DFT results

When hexagonal SiC (4H, P6₃mc) with 3.0×10²¹ Mn atoms/cm³ occupying 6.25% of the Si positions (ordered neutral k-site dopants, 4 C neighbors, undoped-host lattice (r2SCAN), site sym. 3m, w/o SOC) is calculated with LAK on r²SCAN geometries (remark: not checked against measurements; another form is close in energy, and other methods may prefer it), the mean majority-channel Mn-d state energy in the valence band, E − E_VBM is -0.80 eV, the bottom of the majority-spin Mn d level in the valence band (above the valence band edge) is -1.35 eV, the majority-spin Mn d level top in the VB, measured from the VBM is -0.19 eV, the occupation of the Mn d state in the valence band, majority-spin channel is 100 % and the share on Mn of the majority-spin Mn d level in the valence band is 34 %.